Simulation summary

At the DFT-PBEsol level, Y2Ag (P-62m, hexagonal) shows a formation energy of -0.18 eV/atom.
At the DFT-r2SCAN level, Mg2Cd3Te5 (I-4m2) shows a V/N of 34.6 Å³ per atom.
At the TPSS level, Hf4Fe4Ir2Rh2Al3In (Fmm2) shows a density of electronic states g(E) within roughly 0.4 eV on either side of the Fermi level of 0.238 states/eV per atom.
According to DD-r²SCANH, BeAl2SiN4 (I-42m, tetragonal) has a theoretical widest band gap in the vicinity of the Fermi level of 5.725 eV and a theoretical energy of the lowest unoccupied state relative to the highest occupied state of 5.725 eV.
According to DFT-PBEsol, a neutral Ta antisite on the Rh site (Ta_{Rh}) in TaV5Rh2 (P-4m2, tetragonal) (32-atom simulation cell) has a density of electronic states g(E) within roughly 0.4 eV on either side of the Fermi level of 0.938 states/eV per atom.
At the rev-vdW-DF2 level, As substituting for S (site 1 of 3) in TiPt4S3Se7 (P3m1) (1 in 9) (remark: doubtful: it includes the strain energy of another functional's geometry) shows a substitutional energy of 0.61 eV.
According to DFT-r2SCAN, P substituting for Si (next to 2 Ge and 2 Si) in Sn5Ge3Si4 (Pm) (1 in 8) has a density of electronic states g(E) within roughly 0.4 eV on either side of the Fermi level of 0.152 states/eV per atom.
According to PBEsol+SOC, V3S4 (C2/m, monoclinic) (remark: not the ground state) has a net magnetic moment μ of 0.25 μB/atom.
At the DFT-HSE06 level, Tl2CdTiO4 (I-4, tetragonal) shows a V/N of 18.8 Å³ per atom.
According to DFT-r2SCAN, Ti replacing Sc (Ti_{Sc}) in Mg2ScTaO6 (R3, rhombohedral) (substitution level 1/4) has a length of lattice vector a of 5.195 Å, a cell parameter along the c axis of 13.99 Å, a ⟨d⟩ from the doped site to its 6 NNs of 2.080 Å and a ΔV_atom/V_atom of -0.621 %.
According to DFT-r2SCAN, Sr2RhGa (R3m, rhombohedral) has a length of lattice vector a of 4.298 Å and a cell parameter along the c axis of 24.78 Å.
At the DFT-HSE06 level, the (100) YTi2Rh2 surface (I4/mmm, tetragonal) (4.2 Å slab) shows a theoretical band gap E_g of 0.00 eV.
According to DFT-r2SCAN, a neutral C interstitial defect (C_{i}) in Fe4NiGa2 (R-3m, rhombohedral) (28-atom simulation cell) has a density of electronic states g(E) within roughly 0.4 eV on either side of the Fermi level of 0.496 states/eV per atom, a spin polarisation of the electronic states near the Fermi level of -26.24 % and a max. atomic spin moment m_s of 2.766 Bohr magnetons.
According to MVS, Cr replacing Mo (Cr_{Mo}) (next to 4 S and 2 Se) in Mo2V2S3Se5 (Pm, monoclinic) (substitution level 1/4) has a spin polarisation of the electronic states near the Fermi level of -26.75 % and a max. atomic spin moment m_s of 2.304 Bohr magnetons.
According to rev-vdW-DF2, As replacing Sb (As_{Sb}) (next to 4 Ca and 8 Sb) in CaSb2 (Fddd, orthorhombic) (substitution level 1/16) (remark: doubtful) has a density of electronic states g(E) within roughly 0.4 eV on either side of the Fermi level of 0.310 states/eV per atom.
According to B3PW91, a neutral H interstitial defect (H_{i}) in CaCr2Se4 (P2/m, monoclinic) (28-atom simulation cell) (remark: doubtful: the k-mesh, or the interpolation on it, may be too coarse) has a theoretical energy of the lowest unoccupied state relative to the highest occupied state of 0.000 eV.
According to DFT-HSE06, the (100) Ag3Cu4 surface (I4/mmm, tetragonal) (5.7 Å slab) (remark: doubtful: it includes the strain energy of another functional's geometry) has a surface energy σ of 1.14 J/m².
According to HSE06@PBE, CdZn5O6 (Cm, monoclinic) has a theoretical band gap E_g of 2.12 eV.
According to DFT-HSE06, Sr3Sc2O6 (I4/mmm, tetragonal) has a theoretical widest band gap in the vicinity of the Fermi level of 4.034 eV and a theoretical energy of the lowest unoccupied state relative to the highest occupied state of 4.034 eV.
At the DFT (LDA) level, VWPd4 (P4/mmm, tetragonal) (remark: doubtful: it includes the strain energy of another functional's geometry) shows a formation energy of -0.18 eV/atom.
At the vdW-DF2 level, Zr replacing Ba (Zr_{Ba}) (6-fold site) in gurimite (Ba3V2O8) (Zr doping level: 8.33%) (remark: doubtful: the cell's symmetry or starting geometry may have kept it from a lower structure) shows a max. atomic spin moment m_s of 0.312 Bohr magnetons.
According to WC, the (001) MgZrTiO5 surface (C2/m, monoclinic) (10.2 Å slab) has an ionization energy of 5.75 eV.
According to DFT-r2SCAN, the neutral Cr self-interstitial (Cr_{i}) in MnCr2GeSe6 (R3, rhombohedral) (30-atom simulation cell) has a density of electronic states g(E) within roughly 0.4 eV on either side of the Fermi level of 0.267 states/eV per atom, a spin polarisation of the electronic states near the Fermi level of 53.95 %, a cell spin magnetic moment of 33.77 Bohr magnetons and a max. atomic spin moment m_s of 4.299 Bohr magnetons.
According to DFT-PBEsol, Cl replacing S (Cl_{S}) in Zr2S (P-3m1, trigonal) (substitution level 1/9) (remark: doubtful) has a substitutional energy of 1.85 eV.
According to DFT-PBEsol, CrRh3 (Pm-3m) has a density of electronic states g(E) within roughly 0.4 eV on either side of the Fermi level of 0.979 states/eV per atom, a spin polarisation of the electronic states near the Fermi level of 34.49 % and a max. atomic spin moment m_s of 1.672 Bohr magnetons.
At the PBEsol+DMFT level, Fe replacing Sn (Fe_{Sn}) in SnS2 (Fd-3m, cubic) (Fe doping level: 25%) shows a largest local d moment surviving at long times in the paramagnet of 2.211 Bohr magnetons and a max. instantaneous d moment of 2.553 Bohr magnetons.
At the MVS level, K2MgZrSeS3 (Pm) shows an electron effective mass of 0.68 m_0.
According to DFT (LDA), Ga replacing Ru (Ga_{Ru}) in RuB2 (Pmmn, orthorhombic) (substitution level 1/8) (remark: doubtful: it includes the strain energy of another functional's geometry) has a substitutional energy of 3.43 eV.
At the mBEEF level, In replacing Ni (In_{Ni}) in epsilon-FeSi-type NiSi (substitution level 1/16) (remark: doubtful: it includes the strain energy of another functional's geometry) shows a substitutional energy of 5.18 eV.
According to DFT-PBEsol, the (110) surface of Ir4Rh5Ni (P4/mmm) (7.6 Å film) has a net magnetic moment μ of 0.00 μB/atom.
At the GW (G0W0@r²SCAN) level, Cr2Se2ClI (Pmm2, orthorhombic) shows a theoretical band gap E_g of 1.52 eV.
According to DFT-r2SCAN, ordered CdS0.75Te0.25 (Cm, monoclinic) (remark: doubtful) has a harmonic mean of the directional hole effective masses of 0.345 m_0.